First-principles data

CHCHCCH<sub>2</sub>O* dissociation to CCHCCH<sub>2</sub>O* + H* at the (10-11) surface of ruthenium; r2SCAN+rVV10//rev-vdW-DF2 (remark: the same calculation in rev-vdW-DF2 missed its lab check); activation energy (E<sub>a</sub>) relative to the adsorbed reactant state 0.68 eV